| formula | symmetry | case | functional | result |
|---|---|---|---|---|
| HfVO4 | C2/m | (001) surface, ending in O over O and HfV | r2SCAN+U | Δz of surface O (positive away from the slab center) 0.05 Å |
| (110) L21 Ir2MnGa surface | - | outermost layer Ir2MnGa, subsurface Ir2MnGa | DFT-r2SCAN | Δz of surface Ga (positive away from the slab center) 0.12 Å; Δz of surface Ir (positive away from the slab center) -0.14 Å; Δz of surface Mn (positive away from the slab center) 0.14 Å |
| Ca5Si2N6 | C2/m | (11-2) surface, ending in Ca over Ca2N2 | DFT-r2SCAN | Δz of surface Ca (positive away from the slab center) -0.14 Å |
| (101) LaPtAl surface | #62 | outermost layer La, subsurface Pt | DFT-r2SCAN | Δz of surface La (positive away from the slab center) -0.09 Å |
| BaCe(CO3)2F | R-3m | (10-14) surface, ending in O over 2 O (out of CO2), half a plane of C, C (out of CO2), 2 O, F and O | r2SCAN+U | Δz of surface O (positive away from the slab center) -1.45 Å |
| (010) Ba5LaS6 surface | #12 | outermost layer 2 Ba, subsurface 2 S | r2SCAN+rVV10 | Δz of surface Ba (positive away from the slab center) -0.11 Å |
| (111) Ba6Sn2NF surface | #225 | outermost layer half a plane of F, subsurface Ba3Sn | r2SCAN+rVV10 | Δz of surface F (positive away from the slab center) -0.35 Å |
| (010) betaII-Li2FeSiO4 surface | - | outermost layer 2 Li, subsurface 2 O | r2SCAN+U | Δz of surface Li (positive away from the slab center) -0.17 Å |
| (001) Ag2Cu2TeO6 surface | #12 | outermost layer half a plane of Ag, subsurface 2 O | DFT-r2SCAN | Δz of surface Ag (positive away from the slab center) -0.70 Å |
| HgAs2 | P-3m1 | (0001) surface, ending in half a plane of Hg over As | r2SCAN+rVV10 | Δz of surface Hg (positive away from the slab center) -0.12 Å |
| (001) LaY3Se6 surface | #11 | outermost layer Se, subsurface YSe | r2SCAN+rVV10 | Δz of surface Se (positive away from the slab center) 0.14 Å |
| (011) SrMg5Ga2 surface | #71 | outermost layer half a plane of Sr, subsurface Mg | DFT-r2SCAN | Δz of surface Sr (positive away from the slab center) -0.41 Å |